First-principles data

rev-vdW-DF2 gives As-site Si (SiAs) (9-fold site) in Rh6SrAs4 (space group P-6m2) (1 of 12 replaced) a density of states within about 0.4 eV of the Fermi energy of 0.481 states/eV per atom.
rVV10 predicts that Se-site Br (BrSe) (site 4 of 4) in MoNbTa2Se8 (space group Imm2) (1 of 16 replaced) has a density of states within about 0.4 eV of the Fermi energy of 0.555 states/eV per atom.
PBEsol predicts that S substituting for O in rutile WO2 (space group P42/mnm) (25% S) has a density of states within about 0.4 eV of the Fermi energy of 0.317 states/eV per atom.
AM05 predicts that CuNb6As2 (space group P-62m) has a density of states within about 0.4 eV of the Fermi energy of 0.806 states/eV per atom.
r2SCAN+rVV10 predicts that Se-site I (ISe) (site 2 of 4) in WTa2Se4Te2 (space group P3m1) (1 of 16 replaced) (remark: doubtful: the cells may differ in a second way, such as a distortion that only some of them made, so their differences needn't come from the stated change) has a density of states within about 0.4 eV of the Fermi energy of 0.405 states/eV per atom.
r2SCAN predicts that a neutral Ti vacancy (VTi) in Al2CuIr2FeTi2 (space group P-4m2) (calculated in a cell of 32 atoms) has a density of states within about 0.4 eV of the Fermi energy of 0.353 states/eV per atom.
SCAN predicts that TiNbAl6 (space group P4/mmm) has a density of states within about 0.4 eV of the Fermi energy of 0.527 states/eV per atom.
r2SCAN predicts that a neutral W-on-Mo antisite (next to 8 Mo) in W2Mo5 (space group I4/mmm) (35-atom cell) has a density of states within about 0.4 eV of the Fermi energy of 0.537 states/eV per atom.
r2SCAN predicts that Mo-site Ti (Ti_Mo) (site 2 of 3) in Mo6VNb (space group P4/mmm) (1 of 24 replaced) has a density of states within about 0.4 eV of the Fermi energy of 0.565 states/eV per atom.
TM gives Au4MgIn7 (space group Fd-3m) (far pair) a density of states within about 0.4 eV of the Fermi energy of 0.326 states/eV per atom.
MVS predicts that a neutral C vacancy (VC) (site 1 of 4) in CrNb4ZrC6 (space group P2/m) (calculated in a cell of 24 atoms) (remark: not the ground state) has a density of states within about 0.4 eV of the Fermi energy of 0.335 states/eV per atom and a spin polarisation of the electronic states near the Fermi level of 7.51 %.
r2SCAN gives a neutral Ta vacancy (VTa) in BiPd6Ta (space group P4/mmm) (calculated in a cell of 32 atoms) a density of states within about 0.4 eV of the Fermi energy of 0.414 states/eV per atom.